First-principles data

* ordered Hf0.5Zr0.5Si2 [#38], (010)-oriented surface, 7.4-Å-thick slab: PET-OMAD-S (machine-learned potential) surface energy 2.0 J/m2
* CdCl2-type CoCl2: LDA (VWN)+U largest spin moment on one atom 2.663 μB; vs lab value: ordered moment 3.1 μB (rhombohedral, for Co, neutron diffraction)
* ordered Cs0.5Rb0.5Cl [#123], (110)-oriented surface, 10.1-Å-thick slab: PBE+D3(BJ) (remark: doubtful: it includes the strain energy of another functional's geometry) surface energy 0.2 J/m2
* NbMoSe4 [P-6m2], Sb substituting for Nb, 1 in 4: rev-vdW-DF2 lattice constant a 3.423 Å, lattice constant c 12.93 Å, mean distance from the doped site to its 6 nearest neighbours 2.760 Å, change in volume per atom 3.053 %
* ordered AlP0.2As0.8 [#160]: DFT-r2SCAN (remark: doubtful: it includes the strain energy of another functional's geometry) energy of formation -0.6 eV/atom
* ordered Mg0.6Zn0.4O [#139], (110)-oriented surface, 8.6-Å-thick slab: DFT-r2SCAN electron affinity 2.6 eV
* W3MoS8 [Pmm2], neutral S-on-W antisite (site 2 of 3), 24-atom cell, from the pure elements: DFT (LDA) (remark: doubtful: it includes the strain energy of another functional's geometry) defect formation energy 5.6 eV
* WMoTe4 [Pmma], sheet, 1 layer: DFT (LDA) electron affinity 3.9 eV
* scheelite LaNbO4, (001)-oriented surface, 5.9-Å-thick slab: DFT-PBE ionization energy 6.8 eV
* ZnAs [#61], (010)-oriented surface, 3.7-Å-thick slab: vdW-DF2 ionization energy 4.9 eV
* SnPb2Mg3Se6 [C2/m]: PET-OMat-S (machine-learned potential) volume 25 Å³/atom
* ordered RuGe0.5Si0.5 [#4], (001)-oriented surface, 4.8-Å-thick slab: DFT (LDA) work function 5.0 eV